DFT results

At the r2SCAN + T-matrix and Boltzmann transport level, I on As's site in zinc-blende GaAs (F-43m) (charge +2, no free-carrier scattering, 1e20 defects/cm³) (remark: this method missed its lab check on dopants that give free carriers; the defect's scattering is probably a little low) shows an average phonon-defect scattering rate at 0.5 THz of 0.048 ns⁻¹, an average phonon-defect scattering rate at 1 THz of 1.1 ns⁻¹, an average phonon-defect scattering rate at 1.5 THz of 16 ns⁻¹, an average phonon-defect scattering rate at 2 THz of 66 ns⁻¹, an average phonon-defect scattering rate at 3 THz of 42 ns⁻¹ and an average phonon-defect scattering rate at 4 THz of 67 ns⁻¹.

According to optB88-vdW on rev-vdW-DF2 geometries, an ordered monolayer of the sulfonic acid C4H10O3S (R-SO3H → RSO3* + ½ H2, R = butyl) on bare Ru(0001) (3.97 molecules per nm², 1 per cell) (remark: not checked against measurements) has a SAM formation energy per molecule vs the unfunctionalized surface and gas-phase precursor (negative if exothermic) of -2.23 eV.

According to LAK on r2SCAN geometries, an O atom (bonded to 1 In and 2 Ga; 3.86 Å from the defect) at an O vacancy holding two H (charge +2; as one H on metal and a hydroxyl; the missing O was bonded to 3 In and 1 Zn; nearest metals In at 1.8 Å, Zn at 2.0 Å, In at 2.4 Å, In at 2.6 Å and Ga at 3.5 Å) in amorphous InGaZnO4 (remark: such values missed their lab check; a learned potential made the glass; includes a lasting rearrangement of the glass) has a C_Q(¹⁷O) of 4.29 MHz.

According to HSE06-D3(BJ)//r2SCAN+rVV10, the reaction Hf* + CF3COOH(g) → Hf(CF3COO)* + H* (on O) at a top Hf atom (originally bonded to 6 O) on bare m-HfO2(-111) surface (periodic surface cell, 1.31 nm² in area) (remark: not checked against measurements) has a reaction energy of ligand uptake of -2.98 eV.

According to r2SCAN-D4//ωB97X-D3(BJ), the gas-phase dissociative electron attachment e⁻ + Nb(NMe2)3 → Nb(NMe2)2 + NMe2⁻ (remark: not checked against measurements) has a 0 K thermochemical limit for the reaction of 2.77 eV.

At the HSE06-D3(BJ)//r2SCAN+rVV10 level, the reaction N-H* + Ru(EtCp)2 → N-Ru(EtCp)* + EtCpH (Ru(EtCp)2 = bis(ethylcyclopentadienyl)ruthenium) at a full inhibitor layer of butylamine (bound by BuNH2 → C4H11N*; 1.7 per nm²), less one molecule per cell, on NH2/NH-terminated amorphous Si3N4 (4.3 NH2/nm², 4.3 NH/nm²) (1.16 nm² of surface per supercell) (remark: not checked against measurements; an unconfirmed saddle; its edge-sharing tetrahedra may be unusually reactive; one patch of a glass that a learned potential made; the slab has a lower form) shows a transition-state energy referenced to the reactants at infinite separation of 1.75 eV, an activation energy Ea referenced to the adsorbed state of 2.87 eV and a change in transition-state energy due to the inhibitor (inhibited − uninhibited, most favorable site on each) of 0.07 eV.

According to RPBE + a Boltzmann size-effect model, tetragonal CaZn2Al2 (I4/mmm) (single-crystalline, specularity parameter p = 0, average over crystal orientations) (remark: not checked against measurements; its bulk resistivity comes from a calculation that missed its lab check) has a ρ(295 K) of a square wire, w = h = 5 nm of 33.8 uOhm cm, a ρ(295 K) of a square wire, w = h = 10 nm of 21.7 uOhm cm, a ρ(295 K) of a square wire, w = h = 20 nm of 15.5 uOhm cm and a ρ(295 K) of a square wire, w = h = 50 nm of 11.9 uOhm cm.

At the r2SCAN+rVV10//rev-vdW-DF2 level, dissociation of adsorbed CHOH into adsorbed HCO and an adsorbed H atom on Al-terminated γ-TiAl(110) (remark: not checked against measurements; the slab's lower magnetic state isn't used) shows a reaction energy with each species adsorbed separately of -1.32 eV.

According to rev-vdW-DF2, CH3CH2CH2 adsorbed on N/Ti-terminated TiN(100) (remark: this method missed its lab check) has a formation energy relative to CH4(g) and H2(g) of 1.83 eV.

At the r2SCAN+rVV10 level, an isolated Al2O3(001) slab of 6 cation layers built from the θ phase (C2/m) (indexed on a 11.8 × 2.9 × 5.6 Å cell, 2×1 cell, with 1 × (O replaced by 2 Cl) on each face per 34 Å² cell) (remark: not checked against measurements) shows a surface energy (mean of both faces, relative to the crystal and free HCl and H2O at 0 K) of 1.32 J m⁻², an energy relative to the bulk α (corundum, R-3c) phase and free HCl and H2O at 0 K of 311.4 meV per cation, an energy of the crystal that it was cut from relative to the bulk α (corundum, R-3c) phase of 76.9 meV per cation, a ΔE per O → 2 Cl exchange vs. the bare slab (HCl in, H2O out, negative if favorable) of -3.005 eV, a magnitude of the vacuum-level offset between the two faces of 0.00 eV and an ionisation energy minus that of the adsorbate-free film (taken from the bulk valence band edge, mean of both sides) of 0.43 eV.

According to DD-RSH-CAM, Sc incorporated on the Si sublattice in alpha-quartz silica (remark: this charge state isn't settled) has a closest scandium–oxygen distance, charge state +3 of 1.84 Å, a Sc dopant offset from the lattice site at q = +3 of 2.01 Å, a closest scandium–oxygen distance, charge state +2 of 1.86 Å, a Sc dopant offset from the lattice site at q = +2 of 1.88 Å, a closest scandium–oxygen distance, charge state +1 of 1.85 Å and a Sc dopant offset from the lattice site at q = +1 of 1.54 Å.

At the r2SCAN (VASP) level, Ge substituting for In at an intrinsic stacking fault (ISF) on (111) in cubic indium arsenide (F-43m) (charge state +1, relative to its bulk site on the lower-energy side of the polar fault) (remark: not checked against measurements; uncertain by about 0.005 eV from the potential step across the fault) shows a segregation energy in a hexagonally stacked layer 0.4 Å from the fault centre towards the cation face of 0.030 eV, an E_site (hexagonal stacking, 3.1 Å from the fault midplane toward the anion face) of 0.049 eV, an E_site at d = 4.0 Å from the fault center (cation-face side, cubic layer) of 0.001 eV and an E_site at d = 11.1 Å from the fault center (cation-face side, cubic layer) of 0.001 eV.